- monoclinic Pd₃PtPb₄ (Pm): r2SCAN meta-GGA lowest optical-branch frequency at the BZ center (negative for an imaginary mode) 41.63 cm^-1
- NbZrTa2Si2 (Fmm2): DFT-LDA density of states within about 0.2 eV of the Fermi energy 0.611 states/eV per atom
- Ca4Cl3FAt4 (I-42m): HSE06+D3 cell parameter a 6.239 Å, unit cell dimension c 19.05 Å, ρ_calc 5.043 g/cm^3, mean nearest-neighbour (NN) spacing 2.870 Å
- cubic CaTiF₆ (Fm-3m): N12 theoretical band gap 4.64 eV